compound, space group, system, functional, remark, net spin magnetisation per cell [Bohr magnetons], maximum atom-resolved spin moment [Bohr magnetons]
KCr3O8, P-1, "neutral O vacancy (site 2 of 3), 36-atom cell", DFT (PBEsol), doubtful: it relaxed to a cell whose proportions differ from the given one's by over 8%, 10.93, 2.164